At the r2SCAN+rVV10 level, initially bare Al(110), after adsorbing 17.8 S per nm² (0.90 nm² cell) (remark: a rebuilt layer, which a real surface needn't reach; from a provisional projection) shows a ⟨ICOHP⟩ of S–Al bonds for an added S atom bound to 3 Al with at least one of them over 0.6 Å higher than itself of -4.68 eV and an average ICOBI-derived bond order between added S and its bonded Al neighbors (3 in all, at least one more than 0.6 Å above it) of 0.64.